DFT results

Crystal, Space group, Case, Functional, Remark, Result
amorphous Ga-Zn oxide (Ga:Zn = 2:1), -, "O atom (bonded to 2 Ga and 1 Zn; 3.77 Å from the defect) at an O vacancy holding one H (charge -1; as H on metal; the missing O was bonded to 2 Ga and 1 Zn; nearest metals Ga at 1.6 Å, Zn at 1.8 Å, Ga at 3.1 Å, Zn at 3.4 Å and Ga at 3.5 Å)", r2SCAN meta-GGA, such values missed their lab check; a learned potential made the glass; metals trap two of the electrons, ¹⁷O quadrupolar coupling constant C_Q 5.35 MHz; electric field gradient asymmetry parameter 0.60
RuCp adsorbed on Al/Ru-terminated RuAl(110), -, -, rev-vdW-DF2, this method missed its lab check, formation energy w.r.t. Ru(s) + CH4(g) + H2(g) 4.90 eV
loss of H⁺ from [Mg(NO3)(H2O)5]⁺ to give [Mg(NO3)(OH)(H2O)4] in water, -, "ligand, in any protonation state: nitrate", ωB97M-V/SMD//B3LYP-D4 with 12 explicit outer waters, this method missed its lab check; the method's mean absolute error on like measurements is 1.6 log units, −log₁₀ Ka (T = 25 °C) 8.4; standard Gibbs free energy of reaction at 25 °C 47.7 kJ mol⁻¹
c-Si, -, "nearest-neighbor Zn_{Si}–Ni_{i} pair, charge 0, spin 1, about C3v symmetry, nucleus: Si with 4 Si at 2.34 to 2.36 Å, 4.92 Å from the atom with the most spin, mean of 3 alike", r²SCAN on HSE06 geometries, the ground state is unsure; the isotropic part lacks core polarization, isotropic hyperfine constant a(²⁹Si) -9.17 MHz; axial spin-dipolar term b of the ²⁹Si A-tensor (A∥ = a_iso + 2b) -1.95 MHz
"(111)-oriented CoSi2 with a bare surface ending in the atomic planes Si, Co, Si", -, "surface Co atom (bonded to 7 Si, and to Cl and Mo of the adsorbate; 0.4 Å below the adsorbate-free surface's top heavy atom) beside reacted MoOCl4 (split into Cl2MoO (on Co and Si), Cl (on Si) and Cl (on Co and Si)), areal coverage of 0.91 per square nanometer", PBEsol ΔSCF on r²SCAN+rVV10 geometries, "its lab check passed, but had no case like this; its calibration, in a metal, may not carry over; other products may be lower", "EB(Co 2p3/2) (EF = 0, calibrated to one experimental line) 778.50 eV"
interstitial Hf in amorphous Cu50Zr50, -, "relaxation started from the biggest holes in the network, averaged over sites", r2SCAN meta-GGA, a learned potential made the glass, Hf Bader charge in the transition state for the lowest-barrier migration hop 0.64 e; Bader volume of Hf at the saddle point of the lowest-barrier hop 18.8 Å3; magnetic moment on Hf at the transition state for the lowest-energy-barrier hop 0 μ_B; shortest interatomic distance to Hf at the saddle point of the minimum-barrier jump 2.55 Å
wurtzite AlN, P63mc, "B on Al's site next to Ca on Al's site, charge +1, C1 symmetry, local vibrational mode: the 2nd highest of 2", r2SCAN meta-GGA, may lie within the host's longitudinal optical band, ¹¹B→¹⁰B isotope shift of the harmonic frequency for the defect's B atom 25.8 cm⁻¹
Ta-for-Co substitution at the coincidence-site-lattice interface of CoSi2(111) (Si-terminated) and β-Si3N4(0001), -, "1 solute per 0.49 nm², 4:1 surface unit cell match, twist angle 0°, Si3N4 strain -1.2% and -1.2%", r2SCAN meta-GGA, "this method missed its lab check; an idealized interface, with no sites tried inside the Si3N4; depends on the coverage, as the cell is narrow; the fracture surfaces are metastable", "Rice-Wang ΔW_sep per solute, solute retained on the cleaved CoSi2 surface (< 0 embrittling) -0.09 eV; areal change in work of separation caused by the solute (negative if embrittling), solute on the CoSi2 fracture surface -0.03 J m⁻²"
rearranged bare monoclinic ZrO2(001) after replacement of 11.2 O/nm² with 2 F each, -, surface unit cell of 1.07 nm², HSE06//r²SCAN+rVV10, "a rebuilt layer, which a real surface needn't reach", "valence band edge of the top half of the slab, referenced to the vacuum level -8.80 eV; LUMO level of the upper half of the slab relative to vacuum -3.10 eV"
"Al(CH3)2Cl adsorbed on the Cl-precovered (7.8 nm⁻²), Al/Ir-terminated IrAl(110) surface", -, 1.02 nm² surface supercell, rev-vdW-DF2, "the surface itself rearranges; the layer rearranges into a higher form than its reference, and a lower one may exist; an adsorbed state may be short-lived; it may split as it lands", net atoms-in-molecules (AIM) charge of the adsorbate -0.09 e; ΔWF on adsorption 0.16 eV; maximum harmonic vibrational wavenumber of the adsorbate 3055 cm⁻¹
Al3Sc, Pm-3m, "Si on Sc's site at the coherent twin boundary on (111), a mirror twin, relative to its site in the bulk", RPBE on rescaled r²SCAN geometries (VASP), not checked against measurements; the reference site may not be converged, "site energy ΔE for 12-fold Al coordination, 0.0 Å from the central plane of the planar defect -0.127 eV; site energy ΔE for 12-fold Al coordination, 2.3 Å from the central plane of the planar defect -0.152 eV"
"acetylacetone (enol) adsorbed on GaN(0001), with three F for every four top Ga atoms", -, "coverage 0.95 per nm², intact", r²SCAN+rVV10, the slab has an unscreened polarization field; a bond of the surface opens, length of the shortest adsorbate-to-surface O-Ga bond 1.92 Å; smallest H-acceptor separation among adsorbate-donated O-H···F hydrogen bonds 1.39 Å; largest C-O bond length change upon adsorption 0.034 Å; largest Δr(C–C) upon adsorption -0.032 Å; largest O-H bond length change upon adsorption 0.012 Å
HfZrO4, Pc, "nearest-neighbor F_{O}–H_{i} pair, O position, neighbour shell 1 Hf + 2 Zr averaging 2.11 Å, spin moment 1 μB at q = -1, 0 μB at q = -2", HSE06 hybrid DFT, one charge is never the lowest (negative U); the host also self-traps holes; such energies were too low in their lab check, "Eem for hole capture at q = -2 (vertical, if radiative) 3.67 eV"
zinc blende SiGe, -, "Ni_{Si}, an ordered alloy, charge -2, spin 1, about C3v symmetry, nucleus: Ge with 1 Ni at 2.33 Å and 3 Si at 2.37 Å, 2.33 Å from the atom with the most spin", DD-PBE0 on HSE06 geometries, "rough, as it's sensitive to the k-mesh; the isotropic part lacks core polarization", isotropic ⁷³Ge hyperfine constant 4.58 MHz; uniaxial part (A∥ − A_iso)/2 of the Ge-73 hyperfine tensor 0.05 MHz
bare molybdenum (110) substrate, -, "band of the symmetric W-C stretch of C bonded to O and W (mixed with the skeletal bend at C bonded to O and W; one mode per cell) at the reacting site after the step W(CO)6 → W(CO)5* + CO*, 1.1 nm² supercell", DFT (PBEsol), such values missed their lab check in r2SCAN+rVV10; the product may have lower forms, harmonic frequency ω 438 cm⁻¹
shorted metal-ferroelectric-metal structure of Pca2_1 Hf0.5Zr0.5O2(001) with Ti-terminated TiN(111) as top and bottom electrodes, -, "8 cation planes thick, ordered alloy, rock-salt TiN strained to fit the film, abrupt single-domain model, polarization counted from cubic fluorite, with V in place of all the outermost cations and 1/2 O added for each outermost cation at its top interface, polarized toward the top interface", spin-polarized r²SCAN+rVV10 on geometries relaxed without spin, the same calculation in HSE06 missed its lab check; sensitive to spin, conduction-band offset from the electrode Fermi level (P away from the interface) 1.05 eV; EC − EF at the interface that the polarisation points towards 2.30 eV; hole Schottky barrier height with polarization pointing away from the interface 3.57 eV; Schottky barrier for holes ΦBp (P toward the contact) 2.33 eV
surface-fluorinated rutile-type SnO2(110) with an areal F density of 9.3 nm⁻², -, "reaction Sn(OiPr)3* + F* → Sn vacancy + SnF(OiPr)3(g) at a top Sn atom (originally bonded to 5 O and 1 F), surface unit cell of 1.29 nm²", r²SCAN+rVV10, not checked against measurements; a state may be metastable; sensitive to the slab's thickness, desorption energy (E_des) of the etch product 3.62 eV
rutile TiO2, P42/mnm, "Tc_{Ti}, total spin moment of 0 μB in the +3 charge state and 1 μB in the +2 charge state", DD-r²SCAN, depends on the cell's size, mass-weighted displacement ΔQ between charge states +3 and +2 1.39 amu^½ Å; maximum displacement of any atom between the q = +3 and q = +2 geometries 0.09 Å
wurtzite ZnO, P63mc, "Mn on Zn's site, neutral, 5 unpaired electrons, 1e20 defects/cm³", r²SCAN + T-matrix and Boltzmann transport, this method missed its lab check; leaves out scattering by the defect's spin or reorientation; the longest shear waves are probably too slow, "avg. phonon-defect scattering rate (ΔIFC only, f = 0.5 THz) 0.0073 ns⁻¹; avg. phonon-defect scattering rate (ΔIFC only, f = 1 THz) 0.091 ns⁻¹"
hydrogen transfer from adsorbed BH2N(C(CH3)(NCH3))(CH3) to the Ru(10-11) surface leaving adsorbed BHN(C(CH3)(NCH3))(CH3), -, -, optB88-vdW//rev-vdW-DF2, the same calculation in rev-vdW-DF2 missed its lab check, "transition-state level on the energy profile, with the gas-phase reactant as zero -3.36 eV"
cubic Y2O3, Ia-3, "Fe_{Y}, charge 0, spin 5/2, on the Y site with 6 O at a mean 2.28 Å, about S6 symmetry, nucleus: O with 1 Fe at 2.13 Å and 3 Y at 2.27 to 2.32 Å, 2.13 Å from the atom with the most spin, mean of 6 alike", HSE06 hybrid DFT, -, net p-electron spin within the atom's projector augmented-wave sphere 0.086 electrons
amorphous In-Zn mixed oxide with a molar In-to-Zn ratio of 1:1, -, "In atom (bonded to 5 O; 2.60 Å from the defect) at an O vacancy holding one H (charge +1; as H on metal; the missing O was bonded to 3 In; nearest metals In at 1.9 Å, In at 2.3 Å, In at 2.6 Å, Zn at 3.3 Å and Zn at 3.3 Å)", HSE06 on r²SCAN geometries, "such values missed their lab check, which had only other elements; a learned potential made the glass; includes a lasting rearrangement of the glass", indium-115 quadrupolar coupling C_Q 370 MHz
H_i near the a-La2O3/a-HfO2 interface, -, "site in a-La2O3 at 6.3 Å from interface no. 2, bound to 1 O in the +1 state and to 4 La in the -1 state", HSE06 hybrid DFT, "one site in one model; a metastable level; the H stays a proton, with its electrons on the stack's own atoms; its depth differs with its charge; this method missed its lab check", "thermodynamic charge-state transition energy (0/-1) measured from the valence band top of amorphous La2O3 2.24 eV; separation between the amorphous La2O3 conduction-band edge and the 0/-1 trap level, EC − Et 2.49 eV; thermodynamic charge-state transition energy (0/-1) measured from the valence band top of amorphous HfO2 2.94 eV; separation between the amorphous HfO2 conduction-band edge and the 0/-1 trap level, EC − Et 2.61 eV"
amorphous SiO2 with 4.1 OH groups/nm², -, "N atom (in C16H41HfN4; bonded to 2 C and Hf; N-C 1.45 to 1.46 Å, N-Hf 2.08 Å; one of 2 alike) of reacted Hf(NEt2)4 (turned into C16H41HfN4 (with H from the slab, on O)), areal coverage of 0.34 per square nanometer", HSE06 ΔSCF on r²SCAN+rVV10 geometries, "not checked against measurements; one small patch, and a learned potential made the glass; the surface is metastable, as it has a lower form; other products may be lower", N 1s binding energy shift with respect to N bonded to 2 C and Hf in gas-phase tetrakis(diethylamido)hafnium -0.18 eV
B absorbed interstitially below the stepped Ir(211) surface, -, "B areal density 1.4 nm⁻², energetically preferred site in the top 2.15 Å of the solid", RPBE on rescaled rev-vdW-DF2 geometries, the same calculation in rev-vdW-DF2 missed its lab check on pure metals, B absorption energy E_abs referenced to gas-phase BH3 − 3/2 H2 (negative values are exothermic) -0.82 eV; relative energy (on-surface boron taken as zero) 1.07 eV
amorphous Ga2O3 (a-Ga2O3), -, "O atom (bonded to 3 Ga; 2.68 Å from the defect) at an O vacancy (charge +2; the missing O was bonded to 3 Ga; nearest metals Ga at 1.9 Å, Ga at 2.1 Å, Ga at 2.4 Å, Ga at 3.5 Å and Ga at 3.5 Å)", r2SCAN meta-GGA, such values missed their lab check; a learned potential made the glass, ¹⁷O quadrupolar coupling constant C_Q 5.97 MHz; electric field gradient asymmetry parameter 0.59
P substituting for Cu at the Σ5 (310)[001] symmetric tilt grain boundary in fcc Cu, -, "one P atom per 0.20 nm² of boundary, pulled along its normal at 0 K with the lateral lattice held, 40-site bicrystal 3.6 Å across at its narrowest with boundaries 12 Å apart", r2SCAN meta-GGA, not checked against measurements; usually a few % past an instability, ideal tensile strength (maximum normal stress) 12.2 GPa
Ga dangling bond (backed by three N) with Si in place of the Ga near the interface of HfO2 on GaN(0001), -, "HfO2/GaN interface 1, gallium-polar (0001) orientation of the GaN, 0.7 Å into the GaN", HSE06 hybrid DFT, one site in one model; this method missed its lab check, +2/+1 CTL relative to the GaN VBM 1.99 eV; +1/0 CTL relative to the GaN VBM 2.67 eV
Sc-O bond breaking by HF2⁻(aq) in Sc2O3 modeled as a ScCl2(H2O)-OSc(OH)2(H2O) cluster, -, "3 additional explicit water molecules, 1 M etchant, alternative to the lowest pathway found, incoming group binds to the metal first", r²SCAN-D4/SMD//B3LYP-D4, "this method missed its lab check; the metal has fewer neighbors than in many solids, so may react far more easily than its film; the metal may hold too few waters; ωB97M-V's barriers on metals are below measured ones; forms with a further bridge, which can be much lower, were left out", Gibbs free energy barrier at 25 °C (largest rise from the reactants or any preceding minimum) 47.1 kJ mol⁻¹
single zinc adatom at a close-packed step of V(110), -, -, DFT (PBEsol), the same calculation in r2SCAN+rVV10 missed its lab check on metal adatoms, "Ead at the lower side of the step edge (isolated-atom reference, negative = stable) -2.256 eV"
the reaction Si2H6* + Br* → SiH3SiH2* + HBr* on Si-terminated tetragonal MoSi2(112) precovered with 6.5 Br per nm², -, 1.24 nm² cell, RPBE//rev-vdW-DF2, "not checked against measurements; the surface itself rearranges; the layer rearranges into a higher form than its reference, and a lower one may exist; the layer has a lower arrangement that the search missed", "reaction energy relative to isolated adsorbed species, without coadsorbate interactions 0.98 eV"
a-Si3N4 with 4.3 NH2/nm² and 4.3 NH/nm², -, "C atom (in a molecule with no bond to the surface; bonded to N and 2 C) of intact adsorbed aniline, areal coverage of 0.86 per square nanometer", r²SCAN on r²SCAN+rVV10 geometries, "one small patch, and a learned potential made the glass; the surface is metastable, as it has a lower form", ground-state QTAIM charge of C 0.47 e; Bader charge of C with the core hole (hole charge included) -0.82 e; change in adsorbate Bader electron population from the ground state to the core-hole state (overestimates electron transfer) 0.10